When hole transport in BaTa2O3(PO4)2 (space group R-3m) is calculated with r2SCAN + spin-orbit coupling, the thermoelectric power at 900 K and a carrier density of 1e+18 cm⁻³ is 823 μV/K, the thermoelectric power at 900 K and a carrier density of 1e+19 cm⁻³ is 625 μV/K, the thermoelectric power at 900 K and a carrier density of 1e+20 cm⁻³ is 426 μV/K and the thermoelectric power at 900 K and a carrier density of 1e+21 cm⁻³ is 227 μV/K. We ran PBEsol + spin-orbit coupling on La3RhIn3Sn2 (space group P-62m) and found that its energy below which phonons contribute half of the electrical resistivity at 77 K is 12 meV. We ran r2SCAN+rVV10 on Ca4Sb2Te (space group I-42d) (at 300 K) and found that its lattice thermal conductivity is 1.8 W m⁻¹ K⁻¹, its phonon thermal conductivity of the isotopically pure crystal is 1.8 W m⁻¹ K⁻¹, its κ_lat (grain size 100 nm) is 1.4 W m⁻¹ K⁻¹, its lattice thermal diffusivity (D_lat) is 1.3 mm²/s, its ρc_v is 1.33 MJ/(m³ K) and its mode-heat-capacity-weighted average anharmonic linewidth as a percentage of frequency is 1.9. We ran r2SCAN+U on FeAlTeO6 (space group P-31c) (at 300 K) and found that its frequency at which the normalised accumulated lattice thermal conductivity reaches 50% is 91 1/cm and its frequency at which the normalised accumulated lattice thermal conductivity reaches 90% is 287 1/cm.